DFT results

Compound; System; Method; Remark; Electron work function [eV]
GeO; As substituting for O in a sheet, 12.5% As; WC; doubtful; 4.8